Simulation summary

Task: estimate the HSE06 on r2SCAN+rVV10 geometries result for a t-HfO2 (100) slab in vacuum (P42/nmc, 4 cation layers) (Miller indices referred to a 3.6 × 3.6 × 5.2 Å cell, clean surface) (remark: not checked against measurements).
Answer: ΔE_bulk of the parent phase relative to the m-phase (P21/c) 154.7 meV per cation

Task: estimate the r2SCAN on r2SCAN+rVV10 geometries result for an isolated slab with 6 metal-atom layers built from bulk non-polar Pbcn ZrO2 in the (100) orientation (Miller indices referred to a 5.0 × 5.6 × 5.2 Å cell, clean surface) (remark: not checked against measurements).
Answer: ΔE_bulk of the parent phase relative to the m-phase (P21/c) 125.9 meV per cation

Q: What does r2SCAN on r2SCAN+rVV10 geometries give for a t-Hf0.5Zr0.5O2 (101) slab in vacuum (P42/nmc, 5 cation layers) (indexed with a = 3.6 Å, b = 3.6 Å, c = 5.2 Å, alternating Hf/Zr layers, coverage of 4 HF per 45 Å² surface cell on each side) (remark: not checked against measurements)?
A: The ΔE_bulk of the parent phase relative to the m-phase (P21/c) is 114.1 meV per cation.